crystalline AlAs (F-43m) containing 6.25 Te_As impurities per hundred As sites (1.4×10²¹ cm⁻³), neutral dopants arranged periodically, cell fixed to the undoped r2SCAN cell by DFT (r2SCAN) (remark: not checked against measurements) -> change from spin-orbit coupling in the Fermi level's depth in the band (undoped host with as many electrons in rigid bands) 0.000 eV